- Tm3SbO7 (space group Cmcm, No. 63): HSE06 (remark: 4f levels left out) calculated direct band gap 5.09 eV, calculated band gap with SOC 4.78 eV, calculated smallest direct gap including spin–orbit coupling (SOC) 5.09 eV
- PaRb2I5Cl (space group I4mm, No. 107): r²SCAN+rVV10 calculated direct band gap 1.17 eV, calculated band gap with SOC 0.96 eV
- Ca4SbTe2I (space group I4/mmm): HSE06 calculated direct band gap 1.77 eV, calculated band gap with SOC 1.59 eV, calculated smallest direct gap including spin–orbit coupling (SOC) 1.59 eV
- Ge3Te2Se (space group P3m1): HSE06 calculated direct band gap 0.92 eV, calculated band gap with SOC 0.58 eV, calculated smallest direct gap including spin–orbit coupling (SOC) 0.88 eV